DFT results

With PBEsol on r²SCAN geometries, we obtain for an extra Mg atom in borophosphosilicate glass with 3 B and 2 P per 14 Si (mean over cells' lowest sites) (remark: not checked against measurements; the glass is a bond-switching model) a transition level above valence band (+2/0) of 2.33 eV. Calculations on an interstitial As atom (As_i) in 4H-silicon carbide [P63mc, hexagonal] with DFT-HSE06 (remark: a lower state may be missing; the guest may have taken a host atom's site; the host's gap may be too narrow; this method missed its lab check) yield a transition level above valence band (+2/+1) of 1.08 eV, a transition level below conduction band (+2/+1) of 2.05 eV, a transition level above valence band (+1/0) of 2.23 eV, a transition level below conduction band (+1/0) of 0.91 eV and a transition level below conduction band (0/-1) of 0.61 eV. With DD-r²SCAN, we obtain for a Ca–S defect pair (CaAl–SN) in AlN (aluminum nitride) (in its lowest form at each charge) (remark: the pair may not be bound; not checked against measurements) a transition level above valence band (+2/+1) of 0.73 eV, a pressure coefficient of the transition level's height above the valence band (+2/+1) of -4 meV/GPa and a pressure coefficient of the transition level's depth below the conduction band (+2/+1) of 48 meV/GPa. With DFT-r2SCAN, we obtain for a single interstitial Co atom in a-MgAl2O4 (mean over cells' lowest sites) (remark: not checked against measurements; a learned potential made the glass) a transition level above valence band (+2/+1) of 2.04 eV, a transition level above valence band (+1/0) of 3.47 eV and a transition level above valence band (0/-1) of 3.62 eV. With r²SCAN with HSE06 band edges, we obtain for Fe on Si's site in HfSiO4 [I41/amd] (remark: less sure for a partly filled d or f shell; a charge may not be stable; an unsure finite-size correction; the carriers may be the host's own; the host's gap may be too narrow; this method missed its lab check) a transition level above valence band (-2/-3) of 7.18 eV and a transition level below conduction band (-2/-3) of 0.06 eV. Calculations on a W-for-Al substitution (WAl) in sapphire (aluminum oxide) (net spin 0 μB at charge -3 and 1 μB at charge -4) with DFT-HSE06 (remark: one charge is never the lowest (negative U); an unsure charge correction; a lower state was found) yield a transition level above valence band (-3/-4) of 7.32 eV and a transition level below conduction band (-3/-4) of 0.79 eV. With DD-RSH-CAM, we obtain for a P-for-Zn substitution (PZn) in ordered Mg0.125Zn0.875Se [F-43m, cubic] (an ordered alloy, on the 24g site with 4 Se neighbours at a mean 2.46 Å) a transition level above valence band (+1/0) of 2.03 eV, a transition level below conduction band (+1/0) of 1.18 eV, a transition level above valence band (0/-1) of 2.49 eV and a transition level below conduction band (0/-1) of 0.72 eV. With DFT-HSE06, we obtain for an Al–W defect pair (AlHf–WHf) in monoclinic hafnia (in its lowest form at each charge) (remark: its two charges lie on unlike sites or axes; not checked against measurements) a transition level above valence band (0/-1) of 3.86 eV, a pressure coefficient of the transition level's height above the valence band (0/-1) of 14 meV/GPa and a pressure coefficient of the transition level's depth below the conduction band (0/-1) of -14 meV/GPa. Calculations on Sb on Y's site in cubic Y2O3 [Ia-3] (in its lowest form at each charge) with DFT-r2SCAN (remark: not checked against measurements) yield a transition level above valence band (+2/0) of 2.41 eV, a pressure coefficient of the transition level's height above the valence band (+2/0) of 34 meV/GPa and a pressure coefficient of the transition level's depth below the conduction band (+2/0) of -7 meV/GPa. With HSE06 on r²SCAN geometries, we obtain for an extra Mo atom in amorphous MgAl2O4 (mean over cells' lowest sites) (remark: not checked against measurements; a learned potential made the glass) a transition level above valence band (+4/+3) of 2.24 eV, a transition level above valence band (+3/+2) of 3.28 eV, a transition level above valence band (+2/+1) of 3.57 eV and a transition level above valence band (+1/0) of 4.37 eV. With DFT-r2SCAN, we obtain for a single interstitial Ag atom in a-Si3N4 (mean over cells' lowest sites) (remark: not checked against measurements; a learned potential made the glass; the guest binds to a flaw of the glass in some cells; charge or spin leaves the guest in some cells; inside a band) a transition level above valence band (+2/+1) of -0.37 eV. When Ge (Fd-3m) is measured, the defect level above the valence band is 0.06 eV (for Cd, double acceptor, first ionization level). With DFT-r2SCAN, we obtain for substitutional Cd (CdGe) in Ge (germanium) (in its lowest form at each charge) a transition level above valence band (-1/-2) of 0.16 eV, a pressure coefficient of the transition level's height above the valence band (-1/-2) of 9 meV/GPa and a pressure coefficient of the transition level's depth below the conduction band (-1/-2) of 38 meV/GPa. With DD-RSH-CAM, we obtain for a C-for-Al substitution (CAl) in ordered AlSb0.5As0.5 [P-4m2, tetragonal] (an ordered alloy) (remark: spin-orbit coupling matters here, and is left out; this method missed its lab check) a transition level above valence band (+1/0) of 0.86 eV, a transition level below conduction band (+1/0) of 0.56 eV, a transition level above valence band (0/-1) of 1.19 eV and a transition level below conduction band (0/-1) of 0.23 eV. Calculations on an interstitial Mn atom (Mn_i) in ordered In0.125Al0.875N [Cm, monoclinic] (an ordered alloy) with DD-RSH-CAM (remark: a lower state may be missing; less sure for a partly filled d or f shell; this method missed its lab check) yield a transition level above valence band (+3/+2) of 0.35 eV and a transition level below conduction band (+3/+2) of 4.86 eV. With DD-RSH-CAM, we obtain for interstitial F in rhombohedral LaAlO3 [R-3c] (remark: r2SCAN misplaces the host's 4f levels; a lower state may be missing; the host's gap may be too wide; this method missed its lab check) a transition level above valence band (+1/-1) of 3.39 eV and a transition level below conduction band (+1/-1) of 3.03 eV. With DD-RSH-CAM, we obtain for an interstitial F atom (F_i) in ordered GeSe0.25S0.75 [P-1, triclinic] (an ordered alloy) (remark: a lower state may be missing; this method missed its lab check) a transition level above valence band (+1/-1) of 1.05 eV and a transition level below conduction band (+1/-1) of 0.52 eV. Calculations on a Sn-for-Al substitution (SnAl) in normal spinel magnesium aluminum oxide with DD-RSH-CAM (remark: the host's gap may be too wide; this method missed its lab check) yield a transition level above valence band (+1/-1) of 7.16 eV, a transition level below conduction band (+1/-1) of 2.07 eV, a transition level above valence band (-1/-3) of 8.59 eV and a transition level below conduction band (-1/-3) of 0.65 eV. Calculations on Fe on C's site in C [Fd-3m] (in its lowest form at each charge) with DFT-HSE06 yield a transition level above valence band (+1/0) of 0.36 eV, a pressure coefficient of the transition level's height above the valence band (+1/0) of -1 meV/GPa and a pressure coefficient of the transition level's depth below the conduction band (+1/0) of 7 meV/GPa. Calculations on interstitial O in amorphous In2O3 (at a site where it rests at charge 0 as a peroxide ion, with O bonded to In at 2.12 Å, In at 2.20 Å, and O bonded to In at 2.17 Å, In at 2.21 Å) with DFT-HSE06 (remark: a learned potential made the glass; not checked against measurements, and a related check on crystals missed; one site in one model; includes a lasting rearrangement of the glass) yield a transition level above valence band (0/-2) of 1.38 eV. With HSE06 on r²SCAN geometries, we obtain for a single interstitial Ir atom in a-Ta3N5 (mean over cells' lowest sites) (remark: not checked against measurements; a learned potential made the glass; charge or spin leaves the guest in some cells; a charge between them is left out, as it didn't stay on the guest) a transition level above valence band (+1/-1) of 1.84 eV. With r²SCAN+rVV10, we obtain for an adsorbed F atom on an isolated WSe2 monolayer (2H polytype) with both in-plane lattice constants expanded by 4% (remark: the same atoms are lower as another defect; such values missed their lab check) a transition level above valence band (+1/0) of 0.16 eV, a transition level below conduction band (+1/0) of 0.96 eV and a transition level relative to the vacuum level (+1/0) of -5.24 eV. Calculations on an interstitial Mn atom (Mn_i) in zircon-type ZrSiO4 with DFT-HSE06 (remark: a lower state may be missing; less sure for a partly filled d or f shell; the host's gap may be too narrow; this method missed its lab check) yield a transition level above valence band (+1/0) of 5.25 eV and a transition level below conduction band (+1/0) of 1.21 eV. Calculations on a S-for-O substitution (SO) in β-gallium(III) oxide (on the O site with 3 Ga neighbours at a mean 1.91 Å, net spin 0 μB at charge +2 and 1 μB at charge +1) with DD-r²SCAN (remark: one charge is never the lowest (negative U)) yield a transition level above valence band (+2/+1) of 2.63 eV and a transition level below conduction band (+2/+1) of 2.91 eV. With DD-r²SCAN, we obtain for a Hg-for-Ti substitution (HgTi) in rutile (titania) (net spin 0 μB at charge +2 and 1 μB at charge +1) (remark: one charge is never the lowest (negative U); depends on the cell's size) a transition level above valence band (+2/+1) of 0.95 eV and a transition level below conduction band (+2/+1) of 2.53 eV.